Simulation summary

Compound & Space group & Case & Functional & Remark & Result \\
\hline
a-In–Ga–Zn–O with cation ratio In:Ga:Zn = 1:3:6 & - & 10 O atoms (those within 4 Å of the defect) at an O vacancy (charge 0; the missing O was bonded to 2 Ga and 1 Zn; nearest metals Ga at 1.5 Å, Ga at 1.6 Å, Zn at 2.4 Å, Ga at 3.3 Å and Zn at 3.5 Å) & DFT-r2SCAN & not checked against measurements; a learned potential made the glass & mean initial-state O 1s binding-energy shift (relative to the same atoms without the defect) 0.14 eV \\
reaction Ti(CH3)Cp2* → TiCp2* + CH3* on N/Ti-terminated TiN(100) & - & - & harmonic transition-state theory on RPBE//rev-vdW-DF2 & the barrier may be far too high, as the path may not begin at the reactant's lowest pose & log10 of the forward rate constant in s⁻¹ (200 °C) 0.6; log10 of the forward rate constant in s⁻¹ (300 °C) 2.7; log10 of the forward rate constant in s⁻¹ (400 °C) 4.2; log10 of the backward rate constant in s⁻¹ (300 °C, per site at unit coverages) 4.7 \\
Mo & Im-3m, No. 229 & vacancy-assisted Sc migration, substituting for Mo, as a complex with a vacant Mo site & DFT-r2SCAN & - & Bader charge of Sc (at the transition state) 1.38 e; magnetic moment of Sc (at the transition state) 0 μB; relaxation volume (at the transition state) -2.5 Å³; shortest Sc-Mo distance (at the transition state) 2.75 Å \\
NbC & Fm-3m & dissolved Ti, rich limits set by the pure elements or spontaneous vacancies, ignoring other compounds & optB86b-vdW on r²SCAN geometries & not checked against measurements; this route is in doubt & equilibrium activation energy of diffusion as an interstitial, from its most stable site (Nb-rich) 10.11 eV; equilibrium activation energy of diffusion as an interstitial, from its most stable site (C-rich) 10.24 eV \\
the gas-phase ligand exchange WH(O)F3 + BH3 → WH2(O)F2 + BH2F & - & - & ωB97M-V//ωB97X-D3(BJ) & not checked against measurements & reaction enthalpy at 298 K -35.4 kJ/mol; Gibbs energy of reaction at 100 °C and 1 bar -42.2 kJ/mol; Gibbs energy of reaction at 200 °C and 1 bar -43.8 kJ/mol; Gibbs energy of reaction at 300 °C and 1 bar -45.2 kJ/mol; Gibbs energy of reaction at 400 °C and 1 bar -46.6 kJ/mol \\
amorphous In-Ga-Zn oxide (In:Ga:Zn = 1:4:1) & - & O atom (bonded to 2 Ga and 2 Zn at 1.93 to 2.15 Å), defect-free, quenched sample 5 & r²SCAN with semicore states & such values missed their lab check; a learned potential made the glass & quadrupole coupling C_Q of ¹⁷O -2.02 MHz \\
Ge vacancy near the SiO2/Ge(001) interface & - & site with 4 bonded Ge neighbours, 7.7 Å into Ge from interface 1 & DFT-HSE06 & one site in one model; not converged with the cell's size; this method missed its lab check & effective correlation energy U (charge 0) 0.29 eV; effective correlation energy U (charge -1) 0.17 eV; effective correlation energy U (charge -2) 0.52 eV; effective correlation energy U (charge -3) 0.29 eV \\
amorphous Ta2O5 with 4.7 OH per nm² & - & etch step *Ta + *OH + HF(g) + H2O(g) → *Ta-F + H2O(g) + H2O(g) (HF turning OH into H2O, with H2O as the proton's relay), at a site with one Ta that starts bonded to O at 1.88, O at 1.89, O at 1.90, O at 1.91 and O at 2.05 Å, 1.27 nm² cell & r²SCAN+rVV10 & one patch of a glass that a learned potential made; the saddle may be that of another motion; the surface is metastable, as it has a lower form; so low a frequency is only rough & lower bound on the transition state's imaginary frequency 51 cm-1 \\
baddeleyite (ZrO2) & - & N on the O site (N_O), at the O site with 3 Zr neighbors (average distance 2.09 Å), spin moment 0 μB in the +3 charge state and 1 μB in the +2 charge state, with the +2 charge state in a metastable structure & HSE06 + one-dimensional multiphonon theory & one charge is never the lowest (negative U); the spin is unsure; a lower electronic state was found; the carrier changes its orbital on the way; one vibration describes it poorly; the host also self-traps holes; the repulsion is overstated; such values missed their lab check badly, and real capture can be far faster & direct multiphonon capture cross-section at 300 K (hole capture at charge +2) 5.1e-20 cm²; direct multiphonon capture cross-section at 150 K (hole capture at charge +2) 1.4e-21 cm²; direct multiphonon capture cross-section at 450 K (hole capture at charge +2) 3e-19 cm²; direct multiphonon capture coefficient at 300 K (hole capture at charge +2) 3.3e-13 cm³/s; activation energy of the capture cross-section near 300 K (hole capture at charge +2) 0.12 eV \\
reaction Ni(CH2CHCH2)(Cp)* → Ni(CH2CCH2)(Cp)* + H* on Si-terminated NiSi2(111) precovered with 5.2 CH3 per nm² & - & supercell area of 1.15 nm² & r²SCAN+rVV10//rev-vdW-DF2 & the same calculation in rev-vdW-DF2 missed its lab check on clean surfaces' barriers; DFT didn't follow the whole path; the clean surface's value is doubtful & energy of the transition state less that on the clean surface, both relative to the gas 1.84 eV \\
one Mg atom on free-standing monolayer 1T-PtSe2 with one Pt vacancy & - & where it lands from below & r²SCAN+rVV10 & this method missed its lab check & height above the sheet's mid-plane -1.31 Å \\
SiO2/Si0.5Ge0.5(001) interface with the Si0.5Ge0.5 strained to Si & - & Si dangling bond (backed by two Si and one Ge, a centre of the Pb family) near the interface, 0.9 Å into the Si0.5Ge0.5 from interface 1, total charge -1, reaction: Si-H + H in a bond of the channel → bare Si + H2 & DFT-HSE06 & one path at one site in one model; the bonds that change differ from those named; this method missed its lab check & forward barrier 0.92 eV \\
4H-SiC & P63mc & F on C's site next to Si on C's site, 4H polytype, charge -1, on the C site with 4 Si at 1.89 Å, atom: Si with 4 Si at 2.17 to 2.21 Å, part of the defect & HSE06 ΔSCF on r²SCAN geometries & such values missed their lab check; the frozen core may make Si's shifts 10 to 20% too large & core-level Si 2p binding-energy shift (relative to the mean over Si's sites in the perfect crystal) -3.18 eV \\
gaseous NbCl4(NEtMe) & - & name: tetrachloro(ethylmethylamido)niobium & binary-encounter-Bethe (BEB) theory on G0W0 levels//ωB97X-D3(BJ) & not checked against measurements & total electron-impact ionization cross section at 100 eV 28.4 Å²; total electron-impact ionization cross section at 200 eV 22.1 Å²; total electron-impact ionization cross section at 500 eV 12.8 Å²; total electron-impact ionization cross section at 1000 eV 7.70 Å² \\
clean Ru(0001) surface & - & N atom (bonded to C and W, and to Ru of the surface) of intact adsorbed W(NtBu)2(NMe2)2, areal coverage of 0.63 per square nanometer & PBEsol ΔSCF on r²SCAN+rVV10 geometries & its lab check passed, but had no case like this; partly dissociated, with a bond stretched by over 18%; at best metastable, as a reacted form is lower & core-level N 1s binding energy (from the Fermi level, calibrated to one measured line) 397.34 eV \\
single indium adatom at a close-packed step of Au(100) & - & - & transition-state theory on r²SCAN+rVV10 & this method missed its lab check on barriers & rate per path of hopping along the step's foot (25 °C) 2.1e+07 s⁻¹; rate per path of hopping along the step's foot (100 °C) 2.2e+08 s⁻¹; rate per path of hopping along the step's foot (250 °C) 3.3e+09 s⁻¹; rate per path of hopping along the step's foot (400 °C) 1.5e+10 s⁻¹ \\
the reaction CCHCH2O* → CCHCHO* + H* on Pt(111) & - & - & optB88-vdW//rev-vdW-DF2 & not checked against measurements & reaction energy (each species adsorbed separately) -0.53 eV \\
bixbyite In2O3 & Ia-3 & Mg on In's site next to Si on In's site, charge +1, spin 1/2, on the In site with 6 O at a mean 2.18 Å and the In site with 6 O at a mean 2.19 Å, about C1 symmetry, nucleus: In with 6 O at 2.13 to 2.23 Å, 4.76 Å from the atom with the most spin & DD-PBE0 on HSE06 geometries & a lower, rearranged state exists & quadrupole coupling eQVzz/h of ¹¹⁵In 113 MHz; net spin on the atom (in its Voronoi cell) 0.001 electrons \\
Sc-substituted polar orthorhombic HfO2 with Sc on 6.25% of cation sites and 1.56% of the O sites vacant to compensate it & - & lattice-matched to the polar phase's (001) plane under +3% biaxial strain, own minimum-energy orientation, cation disorder from a single Hf30Sc2O63 SQS & r²SCAN+rVV10 & - & effective coordination number of Sc 5.9; mean bond length of Sc 2.146 Å; effective coordination number of Hf 6.5; mean bond length of Hf 2.137 Å; effective coordination number of O 3.3; mean bond length of O 2.138 Å \\
α-cristobalite SiO2(101) with 4.9 single silanols per nm² & - & band of the bend of OH bonded to Si (mixed with the Si-O stretch of OH bonded to Si; 2 modes per cell) at the reacting site before the step O-SiMe3* + ZnEt2 → O-ZnEt* + SiMe3Et (earlier: SiMe3(NMe2) binds at O-H and loses NMe2 as HNMe2), 1.6 nm² cell & DFT-PBEsol & not checked against measurements & infrared intensity (per cell, field normal to the surface) 200 km/mol \\
reaction Hf(N(CH3)2)2CpN* + H* → Hf(N(CH3)2)CpN* + HN(CH3)2* on Hf/N-terminated HfN(100) & - & - & r²SCAN+rVV10//rev-vdW-DF2 & the same calculation in rev-vdW-DF2 missed its lab check; a much lower path may exist & activation barrier from the separately adsorbed reactants 2.23 eV \\
a-In–Ga–Zn–O with cation ratio In:Ga:Zn = 1:2:1 & - & O atom (bonded to 2 Ga and 2 Zn; 3.94 Å from the defect) at interstitial H (charge -1; as H on metal; nearest metals Ga at 1.6 Å, Zn at 2.1 Å, In at 2.8 Å, Zn at 3.0 Å and Zn at 3.2 Å) & HSE06 on r²SCAN geometries & such values missed their lab check; a learned potential made the glass; usually not the lowest form at this charge & quadrupole coupling C_Q of ¹⁷O 1.69 MHz \\
gas-phase ligand exchange Co(Me-amd)2 + BH3 → CoH(Me-amd) + BH2N(C(CH3)(NCH3))(CH3) & - & Me-amd: N,N'-dimethylacetamidinate & ωB97M-V//ωB97X-D3(BJ) & not checked against measurements; a far lower saddle may exist & transition-state enthalpy at 298 K (relative to the separated reactants, quartet path, step 2 of 2) -80.8 kJ/mol \\
β-Ga2O3 & C2/m, No. 12 & Si–Li complex (Si_Ga–Li_Ga), charge +1, spin 1, on the Ga site with 4 O at a mean 1.84 Å and the Ga site with 4 O at a mean 1.84 Å, about C1 symmetry, nucleus: Ga with 6 O at 1.91 to 2.09 Å, 2.0 Å from the atom with the most spin & r²SCAN on HSE06 geometries & the isotropic part lacks core polarization; in a test radical the isotropic part was over 25% off the all-electron value & isotropic ⁶⁹Ga hyperfine coupling a -39.5 MHz; axial ⁶⁹Ga hyperfine coupling b (A∥ = a + 2b) -0.44 MHz \\